formula & case & method & remark & result \\
\hline
the reaction H2O2* → OOH* + H* on Ir(111) precovered with 7.8 CO per nm² & 1.03 nm² cell & r²SCAN+rVV10//rev-vdW-DF2 & not checked against measurements; the layer rearranges into a higher form than its reference, and a lower one may exist; an adsorbed state may be short-lived & reaction energy with each species adsorbed separately 0.09 eV \\
reaction Si3H8* → SiH3SiH2* + SiH3* on Ni/Si-terminated NiSi(111) precovered with 1.9 Me-amd per nm² & 1.54 nm² cell, Me-amd: N,N'-dimethylacetamidinate & optB88-vdW//rev-vdW-DF2 & not checked against measurements; the layer rearranges into a higher form than its reference, and a lower one may exist; an adsorbed state may be short-lived; it may split as it lands; the search may have missed a lower arrangement of the layer & reaction energy with each species adsorbed separately -1.20 eV \\
Ge(100)-(2×1):I with one I on each dimer atom & etch step (*Ge)2(*GeI)GeI + Br(g) → (*Ge)2GeIBr + *GeI• (Br• breaking the Ge-Ge dimer bond), cell area 1.28 nm² & rev-vdW-DF2//r²SCAN+rVV10 & not checked against measurements; its electronic state is in doubt; other bonds change too; without the halogen atom's spin-orbit coupling & reaction energy from the separated reactants to the product, at the best site found -1.17 eV \\
reaction of 1,3-cyclohexadiene (chd*) to cyclo[CH$_{2}$CHCHCHCHCH]* + H* on Cl-covered Ru(0001) with 5.9 Cl per nm² & 1.02 nm² cell, chd: 1,3-cyclohexadiene & r²SCAN+rVV10//rev-vdW-DF2 & not checked against measurements & reaction energy with each species adsorbed separately -0.40 eV \\
F-covered monoclinic HfO$_{2}$($\bar{1}$11), 18.3 F atoms/nm² & ligand transfer F* + CH3COOH → CH3COO* + HF, which hands CH3COO to a top Hf atom (originally bonded to 5 F and 3 O), cell area 1.31 nm² & r²SCAN+rVV10 & not checked against measurements; other bonds change too; the starting site has a lower form; the surface is metastable, as it has a lower form & reaction energy with products still adsorbed, relative to the separated reactants -0.67 eV \\
CHCCHCHCC + O → CCCHCHCC + OH reaction with all species adsorbed on Rh(100) & - & r²SCAN+rVV10//rev-vdW-DF2 & not checked against measurements & reaction energy with each species adsorbed separately 0.03 eV \\
elementary reaction Ti(CH$_{3}$)Cl$_{3}$(ads) + SiCl$_{3}$(ads) → Ti(CH$_{3}$)Cl$_{2}$(ads) + SiCl$_{4}$(ads) on the Si-terminated (021) surface of C49-TiSi$_{2}$ in the a < c < b setting & - & optB88-vdW//rev-vdW-DF2 & this method puts whole depositions too far uphill; an adsorbed state has a lower form, perhaps behind a barrier; the surface itself rearranges & reaction energy with each species adsorbed separately -0.13 eV \\
F/NH-terminated β-Si$_{3}$N$_{4}$(0001) (6.0 F/nm², 6.0 NH/nm²) & etch step (*N)2SiF2 + HCl(g) → (*N)SiClF2 + *NH (HCl breaking the Si-N back bond; once the site has reacted with 1 HF; the site also has a dative bond to *NH2), in-plane cell area of 1.50 nm² & r²SCAN+rVV10 & not checked against measurements; other bonds change too & energy change on forming the product from the separated reactants -1.03 eV; reaction energy from separated reactants to product at the most favorable site found -1.12 eV \\
reaction Al(CH3)* + H* → Al* + CH4* on Al-terminated D023-ZrAl3(110) & - & r²SCAN+rVV10//rev-vdW-DF2 & this method puts whole depositions too far uphill & reaction energy with each species adsorbed separately 0.12 eV \\
loss of one H atom from adsorbed H$_{2}$O to the Mo(110) surface, leaving OH* and H*, at a (CH$_{3}$)$_{3}$CN precoverage of 2.9 per nm² & A = 1.75 nm² & optB88-vdW//rev-vdW-DF2 & not checked against measurements & reaction energy with each species adsorbed separately -1.60 eV \\
dissociation of adsorbed CCHCHCHO into adsorbed CHCHCHC and O on Pt(111) & - & rev-vdW-DF2 & not checked against measurements & reaction energy with each species adsorbed separately 0.49 eV \\
SiH$_{2}$Cl$_{2}$* → SiH$_{2}$Cl* + Cl* step on CsCl-type RuSi(110) with Ru/Si termination and 16.5 Ru atoms nm⁻² of precoverage & A = 0.97 nm² & r²SCAN+rVV10//rev-vdW-DF2 & not checked against measurements; the program warned about an electronic state; an adsorbed state may be short-lived; it may split as it lands; the surface itself rearranges & reaction energy with each species adsorbed separately -2.59 eV \\
Ga$_{2}$O$_{3}$ (amorphous) & reaction Ga-O + HF → Ga-F + H-O of one molecule with one Ga-O bond, for one 1.84 Å Ga–O bond chosen for its low-energy transition state, attacked Ga coordinated by 4 O, leaving O by 3 Ga, Ga–O–Ga angles 94° and 118° to that bond & rev-vdW-DF2 on r²SCAN+rVV10 geometries & the same calculation in r2SCAN+rVV10 missed its lab check on reaction energies; a learned potential made the glass; other bonds change too; the search is unsure in glasses with a metal; the attacked bond doesn't fully break & ΔE$_{rxn}$ (vs. free molecule + empty glass, negative = favourable) -0.70 eV \\
Si$_{0.5}$Ge$_{0.5}$(100)-2×1 with one H saturating the dangling bond of each dimer atom & etch step (*Ge)GeH3 + *Ge-H → *Ge + *Ge + GeH4(g) (GeH4 leaving, with a neighbour's H; once the site has reacted with 2 H2), in-plane cell area of 1.22 nm² & RPBE//r²SCAN+rVV10 & not checked against measurements; may include the relief of strain in an etched pit; one random arrangement of the alloy & reaction energy, products adsorbed (before desorption) 0.56 eV \\
dissociation of adsorbed Co(acac)3 into adsorbed Co(CH$_{3}$C(O)CHC(CH$_{2}$)O)(acac)2 and adsorbed H on Co(0001) & acac: acetylacetonate & RPBE//rev-vdW-DF2 & this method puts whole depositions too far uphill & reaction energy with each species adsorbed separately -0.10 eV \\
SiHI$_{3}$(ads) → SiI$_{3}$(ads) + H(ads) on hexagonal MoSi$_{2}$(10$\bar{1}$1) (Si termination) & - & rev-vdW-DF2 & not checked against measurements; the surface itself rearranges; an adsorbate has partly split & reaction energy with each species adsorbed separately -1.34 eV \\